{"formula": "NiAl", "sg": "Pm-3m", "case": "free-standing 1.46 nm diameter [110] nanowire, 58 atoms per repeat, as Al29Ni29", "xc": "RPBE on rescaled r2SCAN geometries", "remark": "this method missed its lab check on elements' work functions", "work function Φ [eV]": 4.25}
{"formula": "RuAl", "sg": "Pm-3m, #221", "case": "free-standing [111] nanowire (d = 0.44 nm), 6 atoms per repeat, as Al3Ru3", "xc": "PBEsol on rescaled r2SCAN geometries", "remark": "this method missed its lab check on elements' work functions", "work function Φ [eV]": 4.56}
{"formula": "pseudomorphic Nb film on Pt(100)", "case": "2 monolayers", "xc": "r2SCAN+rVV10", "remark": "the program warned about an electronic state", "WF [eV]": 4.73, "shortest bond from the contact layer to a substrate Pt atom [Å]": 2.81, "Bader charge per atom in the first layer [e]": 0.73, "magnitude of the topmost atomic layer's Hirshfeld magnetic moment per atom (spin only) [Bohr magnetons]": 0.00, "d-band centre of the outermost atomic layer, referenced to the Fermi energy [eV]": 0.94}
{"formula": "atomic H adlayer on W(110)", "case": "1.14 nm² cell", "xc": "rev-vdW-DF2", "work function Φ at 16.7 nm⁻² [eV]": 4.93, "Bader net charge per adsorbed species (mean) at 16.7/nm² [e]": -0.40, "work function Φ at 22.0 nm⁻² [eV]": 4.89, "Bader net charge per adsorbed species (mean) at 22.0/nm² [e]": -0.35, "work function Φ at 23.7 nm⁻² [eV]": 4.75, "Bader net charge per adsorbed species (mean) at 23.7/nm² [e]": -0.32}
{"formula": "an adlayer of atomic H on Ru/Si-terminated CsCl-type RuSi(110)", "case": "0.97 nm² cell", "xc": "rev-vdW-DF2", "remark": "the surface itself rearranges", "work function Φ at 20.6 nm⁻² [eV]": 4.60, "Bader net charge per adsorbed species (mean) at 20.6/nm² [e]": -0.25, "work function Φ at 23.7 nm⁻² [eV]": 4.37, "Bader net charge per adsorbed species (mean) at 23.7/nm² [e]": -0.26}
{"formula": "one W atom on free-standing graphene with a divacancy whose 4 rim atoms are replaced by O", "case": "where it lands, in a periodic sheet of 70 atoms", "xc": "r2SCAN+rVV10", "work function on the adatom side of the sheet [eV]": 3.96}
{"formula": "Ru", "sg": "P63/mmc, #194", "case": "suspended (11-20)-oriented film, 1.22 nm in thickness,, 9 atomic layers", "xc": "PBEsol on rescaled r2SCAN geometries", "remark": "this method missed its lab check on elements' work functions", "work function Φ [eV]": 4.52}
{"formula": "MoSi2", "sg": "I4/mmm, #139", "case": "suspended (001)-oriented film, 0.78 nm in thickness,, 6 atomic layers, both faces Si-terminated and cut 1.29 Å above the next Mo layer, with 9.7 Cl atoms/nm² adsorbed in an ordered layer on the top face", "xc": "RPBE on rescaled r2SCAN geometries", "remark": "this method missed its lab check on elements' work functions", "(Φ_top + Φ_bottom)/2 [eV]": 4.75}
{"formula": "pseudomorphic Fe on Co(0001)", "case": "3 monolayers", "xc": "r2SCAN+rVV10", "WF [eV]": 5.34, "shortest bond from the contact layer to a substrate Co atom [Å]": 2.49, "Bader charge per atom in the first layer [e]": 0.06, "magnitude of the topmost atomic layer's Hirshfeld magnetic moment per atom (spin only) [Bohr magnetons]": 2.80, "d-band centre of the outermost atomic layer, referenced to the Fermi energy [eV]": -1.04}
{"formula": "N-adsorbed Cu(111) (θ = 1.5 N/nm², initially adsorbate-free surface)", "case": "0.66 nm² cell", "xc": "r2SCAN+rVV10", "remark": "this method missed its lab check on level shifts", "WF [eV]": 5.22, "ΔΦ relative to the unmodified surface [eV]": 0.28}
{"formula": "pseudomorphic Rh film on Fe(110)", "case": "1 monolayer", "xc": "r2SCAN+rVV10", "WF [eV]": 5.04, "shortest bond from the contact layer to a substrate Fe atom [Å]": 2.53, "Bader charge per atom in the first layer [e]": -0.25, "magnitude of the topmost atomic layer's Hirshfeld magnetic moment per atom (spin only) [Bohr magnetons]": 1.02, "d-band centre of the outermost atomic layer, referenced to the Fermi energy [eV]": -2.21}
{"formula": "RhAl", "sg": "Pm-3m, #221", "case": "suspended (110)-oriented film, 2.32 nm in thickness,, 11 atomic layers", "xc": "RPBE on rescaled r2SCAN geometries", "remark": "this method missed its lab check on elements' work functions", "work function Φ [eV]": 4.75}
{"formula": "single Ir atom on free-standing graphene with a one-ring six-atom hole", "case": "where it lands, in a periodic sheet of 66 atoms", "xc": "r2SCAN+rVV10", "work function on the adatom side of the sheet [eV]": 4.89}
{"formula": "an adlayer of atomic C on Ni(111)", "case": "0.85 nm² cell", "xc": "rev-vdW-DF2", "remark": "the surface itself rearranges; lies above a mixture of thinner and denser layers in rev-vdW-DF2", "work function Φ at 7.1 nm⁻² [eV]": 5.44, "Bader net charge per adsorbed species (mean) at 7.1/nm² [e]": -0.72}
{"formula": "pseudomorphic Zr film on Ti(0001)", "case": "2 monolayers", "xc": "r2SCAN+rVV10", "remark": "the slab's magnetism may be an artefact", "WF [eV]": 4.51, "shortest bond from the contact layer to a substrate Ti atom [Å]": 3.04, "magnitude of the topmost atomic layer's Hirshfeld magnetic moment per atom (spin only) [Bohr magnetons]": 0.48, "d-band centre of the outermost atomic layer, referenced to the Fermi energy [eV]": 1.69}
{"formula": "Re adatom on free-standing graphene with a F-passivated six-atom pore (one ring missing), one F on each of the 6 rim atoms", "case": "where it lands, in a periodic sheet of 72 atoms", "xc": "r2SCAN+rVV10", "work function on the adatom side of the sheet [eV]": 4.14}
{"formula": "an adlayer of atomic B on Mo(111)", "case": "1.2 nm² cell", "xc": "rev-vdW-DF2", "work function Φ at 0.8 nm⁻² [eV]": 4.36, "Bader net charge per adsorbed species (mean) at 0.8/nm² [e]": -0.78, "work function Φ at 2.5 nm⁻² [eV]": 4.47, "Bader net charge per adsorbed species (mean) at 2.5/nm² [e]": -0.56, "work function Φ at 8.3 nm⁻² [eV]": 4.94, "Bader net charge per adsorbed species (mean) at 8.3/nm² [e]": -0.53}
{"formula": "PtSi", "sg": "Pnma", "case": "free-standing 0.57 nm diameter [010] nanowire, 6 atoms per repeat, as Pt3Si3", "xc": "PBEsol on rescaled r2SCAN geometries", "remark": "this method missed its lab check on elements' work functions; run without spin, though it may be magnetic", "work function Φ [eV]": 4.73}
{"formula": "Ni adatom on free-standing bicrystalline graphene with a pentagon-heptagon tilt boundary, θ = 21.8°", "case": "where it lands, in a periodic sheet of 96 atoms", "xc": "r2SCAN+rVV10", "work function on the adatom side of the sheet [eV]": 4.17}
{"formula": "adlayer of atomic N on Mo/N-terminated β-Mo2N(001)", "case": "1.08 nm² cell", "xc": "rev-vdW-DF2", "remark": "the surface itself rearranges", "work function Φ at 9.3 nm⁻² [eV]": 6.08, "Bader net charge per adsorbed species (mean) at 9.3/nm² [e]": -1.14}
{"formula": "an adlayer of OH on Si-terminated NiSi2(111)", "case": "1.15 nm² cell", "xc": "rev-vdW-DF2", "remark": "the surface itself rearranges", "work function Φ at 9.5 nm⁻² [eV]": 4.68, "Bader net charge per adsorbed species (mean) at 9.5/nm² [e]": -0.79, "work function Φ at 11.3 nm⁻² [eV]": 4.54, "Bader net charge per adsorbed species (mean) at 11.3/nm² [e]": -0.79}
{"formula": "MoP", "sg": "P-6m2", "case": "free-standing 1.11 nm thick (0001) film, 7 atomic layers, both faces P-terminated", "xc": "RPBE on rescaled r2SCAN geometries", "remark": "this method missed its lab check on elements' work functions", "work function Φ [eV]": 5.37}
{"formula": "CoSi(100) slab with Co/Si termination and a NO adsorbate layer", "case": "1.17 nm² cell", "xc": "rev-vdW-DF2", "work function Φ at 0.9 nm⁻² [eV]": 4.81, "Bader net charge per adsorbed species (mean) at 0.9/nm² [e]": -0.29, "work function Φ at 3.4 nm⁻² [eV]": 4.81, "Bader net charge per adsorbed species (mean) at 3.4/nm² [e]": -0.29, "work function Φ at 5.1 nm⁻² [eV]": 4.72, "Bader net charge per adsorbed species (mean) at 5.1/nm² [e]": -0.29}
{"formula": "MeCp-covered Pt(111)", "case": "1.29 nm² cell", "xc": "rev-vdW-DF2", "work function Φ at 0.8 nm⁻² [eV]": 4.82, "Bader net charge per adsorbed species (mean) at 0.8/nm² [e]": 0.15, "work function Φ at 1.6 nm⁻² [eV]": 4.21, "Bader net charge per adsorbed species (mean) at 1.6/nm² [e]": 0.06, "work function Φ at 2.3 nm⁻² [eV]": 3.81, "Bader net charge per adsorbed species (mean) at 2.3/nm² [e]": -0.03}